Computed values

With r2SCAN+rVV10, we obtain for a lone Ag adatom on 3% biaxially compressed Mo(110) a shortest interatomic distance to Mo at the equilibrium adsorption site (lowest in energy) of 2.74 Å, a height h at the preferred adsorption site, above the top atom of the clean surface of 2.23 Å, a Bader charge at the preferred adsorption site of -0.21 e and an adatom local spin magnetic moment, magnitude, by Hirshfeld analysis at the energetically most favorable site of 0.00 Bohr magnetons.